Simulation summary

Ag1 Al2 Li1 Te4 in Pc by r2SCAN => net magnetic moment μ 0.00 μB per atom
Fe1 N1 O3 W1 in P-1 by r2SCAN+U => net magnetic moment μ 0.00 μB per atom
S2 Sc3 Te2 in C2/m by r2SCAN => net magnetic moment μ 0.00 μB per atom
Y4N3Br in R-3m by r2SCAN+rVV10 (remark: the magnetic order is undecided) => net magnetic moment μ 0.09 μB per atom
Al3 Au1 Cs4 Fe3 H18 in P-1 by r2SCAN+rVV10 => net magnetic moment μ 0.00 μB per atom
cubic perovskite SrSiO3 by HSE06 => net magnetic moment μ 0.00 μB per atom
AgO in C2/c by PBEsol => net magnetic moment μ 0.00 μB per atom
BiAsO4 in I41/a by r2SCAN+rVV10 => net magnetic moment μ 0.00 μB per atom